Calculated properties

| Crystal | System | Method | Remark | Energy of the transition state relative to the gas-phase reactant [eV] |
|---|---|---|---|---|
| the reaction MoH2Cp2* → MoH2(Cp)* + (Cp)* on Mo(110) precovered with 1.1 (Cp) per nm² | 1.75 nm² cell | rev-vdW-DF2 | this method missed its lab check on clean surfaces' barriers; the barrier may be far too high, as the path may not begin at the reactant's lowest pose | -3.83 |
| scission of surface-bound Rh(CH₂CHCH₂)₃ into surface-bound Rh(CH₂CHCH₂)₂ and CH₂CHCH₂ on Rh(111) predosed with O to 5.1 atoms/nm² | 1.57 nm² cell | r²SCAN+rVV10//rev-vdW-DF2 | the same calculation in rev-vdW-DF2 missed its lab check on clean surfaces' barriers; any barrier to entering the layer is left out; only an estimate, as no saddle converged; the slab's lower magnetic state isn't used | -1.18 |
| SiF₃N(CH₃)₂* → SiF₂N(CH₃)₂* + F* on the Si-terminated tetragonal WSi₂(112) surface | - | RPBE//rev-vdW-DF2 | the saddle has no imaginary mode on a rigid slab | 0.95 |
| the reaction Cu(hfac)2* → Cu(CF3C(O)CC(CF3)O)(hfac)* + H* on Al-terminated θ-CuAl2(001) precovered with 21.9 Cu per nm² | 1.83 nm² cell, hfac: hexafluoroacetylacetonate | r²SCAN+rVV10//rev-vdW-DF2 | the same calculation in rev-vdW-DF2 missed its lab check on clean surfaces' barriers; the surface itself rearranges; counts from the reactant's rearranged layer; the layer is metastable | -2.48 |
| SiBr₃Cl* → SiBr₃* + Cl* on the Si-terminated tetragonal MoSi₂(112) surface | - | RPBE//rev-vdW-DF2 | - | 0.97 |
| *SiH₃N(C(CH₃)(NCH₃))(CH₃) → *Me-amd + *SiH₃ over Ru(101̄1) | Me-amd: N,N'-dimethylacetamidinate | optB88-vdW//rev-vdW-DF2 | the same calculation in rev-vdW-DF2 missed its lab check; it probably has a faster way to split; only an estimate, as no saddle converged; a reactant or product has no intact minimum | -0.65 |
| elementary step NH₃* → NH₂* + H* on EtCp-covered Ir(111) (1.9 EtCp nm⁻²) | 1.61 nm² cell | RPBE//rev-vdW-DF2 | any barrier to entering the layer is left out | 1.20 |
| SiHCl₃* → SiHCl₂* + Cl* on Co(0001) | - | RPBE//rev-vdW-DF2 | it probably has a faster way to split; the saddle is mainly another motion than the bond's breaking; a reactant or product has no intact minimum; further bonds break past the saddle | 1.28 |
| reaction Ti(C6H6)2* → Ti(cyclo[CCHCHCHCHCH])(C6H6)* + H* on Si-terminated C54-TiSi2(111) | - | RPBE//rev-vdW-DF2 | - | 0.99 |
| reaction Ni(iPr-amd)2* → Ni(CH3CH(CH3)NC(CH2)NCH(CH3)CH3)(iPr-amd)* + H* on Ni/Si-terminated NiSi(111) precovered with 2.6 Si per nm² | 1.54 nm² cell, iPr-amd: N,N'-diisopropylacetamidinate | r²SCAN+rVV10//rev-vdW-DF2 | the same calculation in rev-vdW-DF2 missed its lab check on clean surfaces' barriers | -1.05 |
| decomposition of adsorbed SiI₃N(C(CH₃)(NCH(CH₃)₂))(CH(CH₃)₂) to adsorbed N,N'-diisopropylacetamidinate and adsorbed SiI₃ on the Ni termination of δ-Ni₂Si(100) (indexed with b < a < c) | iPr-amd: N,N'-diisopropylacetamidinate | rev-vdW-DF2 | this method missed its lab check; the path may rise further; only an estimate, as no saddle converged; further bonds break past the saddle | -1.89 |
| reaction EtCpH* → (EtCp)* + H* on Si-terminated CoSi2(111) | EtCpH: 1-ethylcyclopentadiene | RPBE//rev-vdW-DF2 | - | 0.83 |
| reaction cyclo[CH2CH2CH2CHCH]* → cyclo[CH2CH2CHCHCH]* + H* on Al-terminated γ-TiAl(110) | - | RPBE//rev-vdW-DF2 | - | 1.53 |
| SiClF₃* → SiF₃* + Cl* on the Si-terminated NbSi₂(101̄2) surface | - | RPBE//rev-vdW-DF2 | - | 0.83 |
| reaction Ru(C6H6)(chd)* → Ru(chd)* + C6H6* on Ru/Si-terminated CsCl-type RuSi(110) | chd: 1,3-cyclohexadiene | RPBE//rev-vdW-DF2 | only an estimate, as no saddle converged | 3.17 |